DFT results

| Crystal | Case | Method | Remark | Mean bond distance between the yttrium atom and its first neighbours [Å] | Smallest interatomic separation between Y and its nearest neighbors (NN) [Å] | Longest bond length around Y [Å] | Displacement Δr of Y relative to the host lattice site [Å] | Average first-nearest-neighbor (1NN) distance at the host site prior to substitution [Å] |
|---|---|---|---|---|---|---|---|---|
| InGaZnO4 (R3m) with Y on 25% of the Zn sites (3.1×10²¹ cm⁻³) | crystal with Ga and Zn in separate layers, periodic array of neutral dopants, at the undoped r2SCAN lattice, site symmetry 3m | DFT-r2SCAN | not checked against measurements | 2.120 | 2.115 | 2.122 | 0.01 | 1.987 |
| crystalline InGaZnO4 (R3m) at a substitutional Y doping level of 3.1×10²¹/cm³ (Ga-site fraction 25%) | crystal with Ga and Zn in separate layers, periodic array of neutral dopants, at the undoped r2SCAN lattice, site symmetry 3m | DFT-r2SCAN | not checked against measurements | 2.115 | 2.077 | 2.182 | 0.08 | 1.932 |